Computed values

At the SCAN0 level, LuCuSe2 (space group C2/m) shows a theoretical smallest valence-to-conduction band gap at the same k-point of 3.000 eV.
At the optB86b-vdW level, Sn2ZrS3Te3 (space group P3m1, trigonal) shows a heat of formation of -0.6 eV/atom.
According to HSE12s, NbRuAs (space group F-43m, cubic) has a theoretical band gap E_g of 1.1 eV.
According to GW (G0W0@r²SCAN), Si7Ge9 (space group P3m1, trigonal) (uniaxial strain ε = +0.8% along [0001]) has a theoretical smallest valence-to-conduction band gap at the same k-point of 1.099 eV.
At the HSE06 level, TiNiSi (space group C2/m, monoclinic) shows an electronic DOS in a window of about ±0.2 eV centered on the Fermi energy of 0.455 states/eV per atom.
According to rVV10, diarsenic triselenide (As2Se3) (space group P-3m1, trigonal) ((0001) biaxial strain, ε = +1.6%) (remark: without LO-TO splitting) has a highest Γ-point phonon frequency of 226 cm-1.
According to HSE06, MgCrO2 (space group P4/mmm, tetragonal) (remark: not the ground state; doubtful: it relaxed to a cell whose proportions differ from the given one's by over 8%; without LO-TO splitting) has a highest Γ-point phonon frequency of 569 cm-1.
At the SOGGA level, Co3Al2Ge2 (space group Immm) (+1% biaxial strain in the (100) plane, other dimensions held) shows an electronic DOS in a window of about ±0.2 eV centered on the Fermi energy of 0.480 states/eV per atom.
At the r2SCAN level, CaLaNiCu (space group Amm2, orthorhombic) shows a crystal density of 5.385 g cm⁻³, a mean nearest-neighbour distance of 2.759 angstrom, an a of 4.134 angstrom, a lattice constant b of 4.013 angstrom, a cell parameter along the c axis of 11.20 angstrom and a mean distance between the nickel site and the 9 closest atoms of 2.932 angstrom.
At the PBEsol level, Y2CuZnBi2O2 (space group P-4m2) shows an electronic DOS in a window of about ±0.2 eV centered on the Fermi energy of 0.143 states/eV per atom.
According to PBEsol, NbPt (space group Amm2, orthorhombic) (uniaxial strain ε = -0.5% along [001]) has a cell volume per atom of 16 Å^3/atom.
According to PET-MAD-S 1.6 (machine-learned potential), Cu2HgSnTe4 (space group I-42m, tetragonal) ((001) biaxial strain, ε = +0.75%) has a cell volume per atom of 31 Å^3/atom.
According to PET-MAD-S 1.6 (machine-learned potential), Li2La4Pd3Pt3 (space group I4/mmm, tetragonal) has a heat of formation of -0.8 eV/atom.
At the PET-MAD-S 1.6 (machine-learned potential) level, LiCuGa2Se4 (space group I-4, tetragonal) (remark: without LO-TO splitting) shows a highest Γ-point phonon frequency of 359 cm-1.
At the MACE-MPA-0 (machine-learned potential) level, Pt2P3N (space group P21) (-3% uniaxial strain along [010]) (remark: without LO-TO splitting) shows a highest Γ-point phonon frequency of 580 cm-1.
According to PBEsol+DMFT, TiCrC (space group P4/nmm, tetragonal) has a largest long-lived d-shell local moment in the paramagnetic state of 0.135 μB, a max. d-shell μ_inst of 1.916 μB and an effective mass enhancement of 1.220.